The 155Gd Mössbauer resonance in gadolinium niobium oxide (Gd3NbO7) (Pnma) was studied in r2SCAN, where its average Mössbauer isomer shift (IS) referenced to a source in a matrix of SmPd3 equals 0.54 mm/s.

The 155Gd Mössbauer resonance in CrGd6Si2S14 (P1) was studied in r2SCAN, where its average Mössbauer isomer shift (IS) referenced to a source in a matrix of SmPd3 equals 0.61 mm/s.

Within r2SCAN+rVV10, the 155Gd Mössbauer spectrum of Gd3CBr5 (P-1) is found to have an average Mössbauer isomer shift (IS) referenced to a source in a matrix of SmPd3 of 0.63 mm/s.

Within r2SCAN, the 155Gd Mössbauer resonance in Gd6C3Cl5 (C2/m) is found to have an average Mössbauer isomer shift (IS) referenced to a source in a matrix of SmPd3 of 0.44 mm/s.

The 155Gd Mössbauer resonance in gadolinium iron boride (GdFe4B) (P6/mmm) was studied in r2SCAN, where its average Mössbauer isomer shift (IS) referenced to a source in a matrix of SmPd3 equals 0.19 mm/s.

Within r2SCAN+rVV10, the 155Gd Mössbauer resonance in AlGd2SiI2 (P3m1) is found to have an average Mössbauer isomer shift (IS) referenced to a source in a matrix of SmPd3 of 0.62 mm/s.

Within r2SCAN+rVV10, the 155Gd Mössbauer resonance in UGd3O4Br4 (Amm2) is found to have an average Mössbauer isomer shift (IS) referenced to a source in a matrix of SmPd3 of 0.55 mm/s.

The 155Gd Mössbauer resonance in gadolinium tungsten oxide (Gd2W2O9) (P2_1/c) was studied in r2SCAN, where its average Mössbauer isomer shift (IS) referenced to a source in a matrix of SmPd3 equals 0.61 mm/s.

Within r2SCAN, the 155Gd Mössbauer resonance in Gd-Co-Ni compound Gd3CoNi (C2/m) is found to have an average Mössbauer isomer shift (IS) referenced to a source in a matrix of SmPd3 of 0.07 mm/s.

The 155Gd Mössbauer resonance in lithium gadolinium gold oxide (LiGd4AuO8) (Cmmm) was studied in r2SCAN, where its average Mössbauer isomer shift (IS) referenced to a source in a matrix of SmPd3 equals 0.54 mm/s.

Within r2SCAN, the 155Gd Mössbauer resonance in Gd4N2SeS2 (C2/m) is found to have an average Mössbauer isomer shift (IS) referenced to a source in a matrix of SmPd3 of 0.48 mm/s.

Within r2SCAN, the 155Gd Mössbauer resonance in Ti2Gd3NaSb2O14 (C2/m) is found to have an average Mössbauer isomer shift (IS) referenced to a source in a matrix of SmPd3 of 0.60 mm/s.